1. Ag₈Pb [I4/mmm]: r²SCAN (remark: doubtful: the k-mesh, or the interpolation on it, may be too coarse) density of states within about 0.2 eV of the Fermi level 0.217 states/eV per atom
2. Co₄Fe₄MnNi [P4mm]: OFR2 density of states within about 0.2 eV of the Fermi level 1.072 states/eV per atom, spin polarisation near the Fermi level -12.20 %, largest spin moment on one atom 2.514 μB
3. TiRhCoCd [F-43m]: HISS density of states within about 0.2 eV of the Fermi level 0.098 states/eV per atom, shear modulus (Hill average) 90.62 GPa, Young's modulus (Hill average) 235.5 GPa, elastic constant C11 298.3 GPa, elastic constant C12 144.2 GPa, elastic constant C44 101.0 GPa
4. Au₂Pb₂ScY [P3m1]: r²SCAN (remark: doubtful: the average over energy may be far from the value at the Fermi level itself, and can even change the other way) density of states within about 0.2 eV of the Fermi level 0.240 states/eV per atom